DFT results

An ordered monolayer of the phosphonic acid C11H26NO3P (R-PO(OH)2 → RPO3H* + H*, R = 11-aminoundecyl, H* on a surface anion) on clean wz-ZnO(10-10) surface (2.39 × 10¹⁴ molecules/cm², 2 per cell) was studied in rev-vdW-DF2 (remark: this kind of calculation missed its lab check; such tilts were far too large; protons moved, so the layer isn't quite the equation's product), where its average chain tilt angle with respect to the surface normal equals 63.5 deg.

Within rev-vdW-DF2, an ordered monolayer of the carboxylic acid C13H26O2 (R-COOH → RCOO* + H*, R = dodecyl, H* on a surface anion) on pristine (110) surface of rutile GeO2 (3.74 × 10¹⁴ molecules/cm², 2 per cell) (remark: this kind of calculation missed its lab check; sensitive to the slab's thickness; such tilts were far too large) is found to have an average chain tilt angle with respect to the surface normal of 48.5 deg.

Within rev-vdW-DF2, an ordered monolayer of the phosphonic acid C6H2F5O3P (R-PO(OH)2 → RPO3H* + ½ H2, R = pentafluorophenyl) on bare Ir(111) surface (3.14 × 10¹⁴ molecules/cm², 2 per cell) (remark: this kind of calculation missed its lab check; such tilts were far too large) is found to have an average chain tilt angle with respect to the surface normal of 10.5 deg.

An ordered monolayer of the thiol C4H10S (R-SH → RS* + H*, R = butyl, H* on a surface anion) on clean AlN(10-10) (4.32 × 10¹⁴ molecules/cm², 2 per cell) was studied in rev-vdW-DF2 (remark: this kind of calculation missed its lab check; such tilts were far too large), where its average chain tilt angle with respect to the surface normal equals 32 deg.